Simulation summary

r²SCAN run on WMo2C3 in P-6m2, uniaxially strained by -1% along [1-100] finished: average strain perpendicular to the loading direction = 0.216 %
rev-vdW-DF2 run on WMo3Te8 in P-6m2, +3% uniaxial strain along [0001] finished: average strain perpendicular to the loading direction = -0.175 %
GGA-PBEsol run on t-ZrO2, uniaxially strained by +1.2% along [110] finished: average strain perpendicular to the loading direction = -0.231 %
GGA-PBEsol run on LiNbO3-type ZnSnO3 in R3c, +1% uniaxial strain along [11-20] finished: average strain perpendicular to the loading direction = -0.331 %
GGA-PBE run on KMo2AgC2 in P-6m2, uniaxially strained by +0.75% along [0001] finished: average strain perpendicular to the loading direction = -0.153 %
GGA-PBE run on SrNi2Ge2 in I4/mmm, uniaxially strained by +2% along [001] finished: average strain perpendicular to the loading direction = -0.539 %
GGA-PBE run on w-BN in P63mc, +2.4% uniaxial strain along [1-100] finished: average strain perpendicular to the loading direction = -0.209 %
GGA-PBE run on ZrN in P63/mmc, uniaxially strained by -1% along [1-100] finished: average strain perpendicular to the loading direction = 0.220 %
GGA-PBE run on phenacite-type Ge3N4, uniaxially strained by -1% along [0001] finished: average strain perpendicular to the loading direction = 0.195 %
GGA-PBE run on Ni3Fe in I4/mmm, uniaxially strained by -0.75% along [110] finished: average strain perpendicular to the loading direction = 0.207 %
GGA-PBE run on YSc2N3 in P-3m1, +2% uniaxial strain along [0001] finished: average strain perpendicular to the loading direction = -0.352 %
GGA-PBE run on WMoAl10 in P312, -0.5% uniaxial strain along [1-100] finished: average strain perpendicular to the loading direction = 0.101 %